TASK predicts that interstitial O near the interfaces of SiO$_2$ on 4H-SiC(0001) and (000-1) (d = 0.6 Å into a-SiO$_2$, interface 2 (4H-SiC C face, (000$\bar{1}$)), 2Si bonded at charge 0, 2Si bonded at charge -2) (remark: one site in one model; a metastable level in HSE06; includes a wider rearrangement of the stack; its rebonding leaves an atom further out short of a bond; the defect moves or rebonds away from this site; the same calculation in HSE06 missed its lab check) has a transition level above valence band of 4H-SiC (0/-1) of 2.45 eV.
optB88-vdW//rev-vdW-DF2 predicts that the reaction SiCl4* → SiCl3* + Cl* on Si-terminated NiSi2(111) precovered with 15.6 Ni per nm² (1.15 nm² cell) (remark: not checked against measurements) has a reaction energy (each species adsorbed separately) of -1.02 eV.
rev-vdW-DF2 gives the reaction Zr(N(CH3)2)* → Zr* + N(CH3)2* on Al-terminated D023-ZrAl3(110) (remark: this method puts whole depositions too far uphill) a reaction energy (each species adsorbed separately) of -0.05 eV.
PBE0-D3(BJ)//ωB97X-D3(BJ) gives the reactant complex of the gas-phase oxidative addition Ru(CO)3 + HF → RuHF(CO)3 (singlet) (remark: not checked against measurements) an enthalpy at 298 K relative to the separated reactants of -47.1 kJ/mol.
LAK on r2SCAN geometries predicts that Si3Ge (P-4m2) with Tl on 3.12% of the Ge sites (3.8×10²⁰ cm⁻³) (ordered alloy, periodic array of neutral dopants, at the undoped r2SCAN lattice, no spin-orbit coupling) (remark: not checked against measurements) has a calculated band gap of the undoped host of 0.928 eV.
RPBE//rev-vdW-DF2 predicts that the surface reaction H$_2$(ads) → 2 H(ads) on Mo(110) with 2.3 preadsorbed EtCp ligands per nm² (supercell area of 1.75 nm²) (remark: not checked against measurements; an adsorbed state may be short-lived; it may split as it lands) has a reaction energy (each species adsorbed separately) of -1.05 eV.
HSE06 ΔSCF on r2SCAN+rVV10 geometries predicts that a surface Ti atom (bonded to 5 O, and to Cl of the adsorbate; 0.7 Å below the adsorbate-free surface's top heavy atom) beside reacted SiH2Cl2 (split into ClH2Si (on O and Ti) and Cl (on Ti)) on clean anatase TiO$_2$(101) (coverage 0.86 × 10¹⁴ cm⁻²) (remark: its lab check passed, but had no case like this; its calibration, in a metal, may not carry over; other products may be lower; less sure, as electrons probably drifted into a level that the hole pulls down; less sure for a transition metal in a compound) has a core-level Ti 2p3/2 binding energy (from the vacuum level of the adsorbate-free surface, calibrated to one measured line) of 463.82 eV.
optB88-vdW//rev-vdW-DF2 gives Si$_3$H$_8$(ads) → SiH$_3$SiH$_2$SiH$_2$(ads) + H(ads) on TaSi$_2$(10$\bar{1}$2) (Si termination, F precoverage 15.7 nm⁻²) (supercell area of 1.53 nm²) (remark: the same calculation in rev-vdW-DF2 missed its lab check on clean surfaces' barriers; the surface itself rearranges; the layer rearranges into a lower form than its reference; an adsorbed state may be short-lived; it may split as it lands; the layer has a lower arrangement that the search missed; counts from the reactant's rearranged layer; the search may have missed a lower arrangement of the layer; may include a further rebuilding of the surface) an activation barrier from the adsorbed reactant of 0.79 eV.
ωB97M-V/SMD//B3LYP-D4 predicts that the fifth transition state in the aqueous cleavage of the Si-O bond of SiF3-OSiH3 (a cluster model of SiO2) by H3PO4 (1 further explicit water, etchant at 1 mol/L, associative path; at this point: Si-O breaks) has a Si-O Wiberg bond order (bond to the leaving group) of 0.16, an intrinsic atomic orbital charge on the central Si of 1.99 e and an intrinsic atomic orbital charge on the leaving O of -0.85 e.
HSE06 gives a magnesium-on-zinc substitution paired with a nitrogen-on-oxygen substitution in InGaZnO$_4$ [No. 10] (cation-ordered structure, O site coordinated by 2 Ga + 2 Zn (mean distance 2.03 Å), total magnetic moment 1 μB for q = 0 and 0 μB for q = -1) (remark: the pair isn't bound at some charges) a transition level above valence band (0/-1) of 2.06 eV and a transition level below conduction band (0/-1) of 0.96 eV.
DD-PBE0 on HSE06 geometries predicts that F on O's site next to interstitial F in monoclinic ZrO2 [P21/c] (charge +1, spin 1/2, on the O site with 3 Zr at a mean 2.09 Å, about C1 symmetry, nucleus: Zr with 6 O at 2.05 to 2.29 Å and 2 F at 2.25 to 2.30 Å, 2.29 Å from the atom with the most spin) (remark: the isotropic part lacks core polarization) has an axial ⁹¹Zr hyperfine coupling b (A∥ = a + 2b) of 0.35 MHz.
r2SCAN on r2SCAN+rVV10 geometries gives a C atom (bonded to 2 H, C and Zn) of intact adsorbed ZnEt2 on amorphous HfO$_2$ with 6.7 F atoms/nm² (coverage 0.84 × 10¹⁴ cm⁻²) (remark: one small patch, and a learned potential made the glass; the surface is metastable, as it has a lower form; a bond of the surface opens) a Bader charge of C (ground state) of -0.33 e, a Bader charge of C (with the core hole, counting its charge) of -1.16 e and an adsorbate's gain of Bader electrons with the core hole (which overstates the charge transfer) of 0.15.
r2SCAN + one-dimensional multiphonon theory with HSE06 coupling predicts that Sn on Zn's site next to interstitial H in wurtzite ZnO [P63mc] (net spin 0 μB at charge +3 and 1 μB at charge +2, in a metastable form at charge +3) (remark: one charge is never the lowest (negative U); the pair isn't bound at some charges; one vibration describes it poorly; from an extrapolated curve; near or past the s-wave limit, so it only shows fast capture; such values missed their lab check badly, and real capture can be far faster) has a direct multiphonon capture cross-section at 300 K (electron capture at charge +3) of 1.7e-11 cm².
optB88-vdW//rev-vdW-DF2 gives the surface reaction SiH$_3$Cl* → SiH$_3$* + Cl* over CoSi(100) (Co/Si termination) at an iPr-dad coverage of 0.6 per nm² (1.56 nm² cell, iPr-dad: 1,4-diisopropyl-1,4-diazabutadiene) (remark: the same calculation in rev-vdW-DF2 missed its lab check on clean surfaces' barriers) a reverse activation barrier from the separately adsorbed products of 0.58 eV and an energy of the transition state relative to the gas-phase reactant of -1.24 eV.
r2SCAN gives Sc on Si's site next to Sc on Si's site in 4H-SiC [P63mc] (on the quasi-cubic site of Si and the quasi-cubic site of Si, net spin 1 μB at charge -1 and 0 μB at charge -2) (remark: the pair isn't bound at some charges; this method missed its lab check) a transition level above valence band (-1/-2) of 0.64 eV and a transition level below conduction band (-1/-2) of 1.97 eV.
PBEsol on HSE06 geometries predicts that an aluminum-on-hafnium substitution paired with a hydrogen interstitial defect in ordered Hf$_{0.5}$Zr$_{0.5}$O$_2$ [No. 7] (polar orthorhombic phase, Hf and Zr in alternate (001) planes, charge -1, spin 1/2, about C1 symmetry, nucleus: Al with 6 O at 1.88 to 2.04 Å, part of the defect, 3.96 Å from the atom with the most spin) (remark: this charge is never the stable one; the isotropic part lacks core polarization) has an isotropic ²⁷Al hyperfine coupling a of 0.22 MHz and an axial ²⁷Al hyperfine coupling b (A∥ = a + 2b) of 0.13 MHz.